Compound & Symmetry & Theory & Remark & Result \\
\hline
Hf3ZrMn2 & P4/mmm & r2SCAN & - & absolute value of eQV_zz/h at the manganese nucleus 12.3 MHz; highest zero-field quadrupole resonance frequency of the Mn nuclei 3.69 MHz \\
Sn$_{2}$ZnLu & P4/nmm & r2SCAN & - & ΔH$_{f}$ -0.4 eV per atom \\
Y3Mg3Zn2Ga & P-62m & r2SCAN & metallic, and in good metals electrons carry most of the heat & ratio of bulk modulus to shear modulus 1.99; longitudinal wave velocity 4.76 km/s; v$_{t}$ 2.62 km/s; Debye sound velocity v$_{D}$ 2.92 km/s; Debye temperature T$_{D}$ 307 K; minimum lattice thermal conductivity κ$_{min}$ 0.69 W/(m·K) \\
AuLa$_{3}$Ge$_{3}$ & Imm2 & r2SCAN & - & 5d-projected electron count per La site in the occupied bands 2.1; occupied La 5d band center relative to the Fermi level -2.03 eV; 4f-projected electron count per La site in the occupied bands 0.1; occupied La 4f band center relative to the Fermi level -1.62 eV; 5d-projected electron count per Au site in the occupied bands 9.5; occupied Au 5d band center relative to the Fermi level -5.21 eV \\